Simulation summary

When Ru3Rh (P63/mmc) is calculated with r2SCAN, the net moment is 0.00 μB/atom.
When ScWSi (Pnma, no. 62) is calculated with r2SCAN+rVV10, the net moment is 0.00 μB/atom.
We ran r2SCAN on Lu2WO6 (P2/c, no. 13) and found that its net moment is 0.00 μB/atom.
We ran r2SCAN on BaLu2ZnO5 (Pnma) and found that its net moment is 0.00 μB/atom.
When MnFe14Rh (Cmmm, no. 65) is calculated with r2SCAN, the net moment is 2.65 μB/atom.
When ordered CuIn0.5Al0.5Te2 (I-4, no. 82) is calculated with r2SCAN, the net moment is 0.00 μB/atom.
When BaOsGa3 (Pm-3m, no. 221) is calculated with r2SCAN, the net moment is 0.00 μB/atom.
When Ti5TaN6 (C2/m, no. 12) is calculated with r2SCAN+rVV10, the net moment is 0.00 μB/atom.
When ordered In2TeSe1.875S0.125 (Cm, no. 8) is calculated with HSEsol, the net moment is 0.00 μB/atom.
We ran r2SCAN on Ni3RhGe2 (Pmc21, no. 26) and found that its net moment is 0.00 μB/atom.
We ran r2SCAN on Hf2CuGa3 (Cm) and found that its net moment is 0.00 μB/atom.
When NaTc12Br25 (P-1) is calculated with r2SCAN+rVV10, the net moment is 0.00 μB/atom.
We ran r2SCAN+rVV10 on LaPt2Si2 (P4/nmm, no. 129) and found that its net moment is 0.00 μB/atom.
When SrMo2O4(AsO4)2 (P21/c, no. 14) is calculated with HSE06, the net moment is 0.00 μB/atom.
We ran HSE06 on SnV4O12 (C2, no. 5) and found that its net moment is 0.00 μB/atom.
We ran r2SCAN on SrInAlTe4 (I222, no. 23) and found that its net moment is 0.00 μB/atom.